First-principles data

compound & system & method & remark & energy relative to bulk wurtzite (P63mc) and isolated H$_2$O at 0 K [meV per cation] & energy of the parent crystal relative to bulk wurtzite (P63mc) [meV per cation] \\
\hline
(100)-cut slab of B1-ZnO (Fm-3m) with 8 cationic layers and vacuum on both sides & 2×2 cell, with 2 H2O taken up on each face per 36 Å² cell & PBEsol on r²SCAN+rVV10 geometries & not checked against measurements & 244.1 & 226.5 \\